{"formula": "KNa3Te2O6", "sg": "P-3", "xc": "GGA-PBEsol", "volume [Å^3/atom]": 16}
{"formula": "monoclinic HfN2O2W", "sg": "C2/m", "xc": "MACE-MPA-0+D3(BJ) (machine-learned potential)", "volume [Å^3/atom]": 14}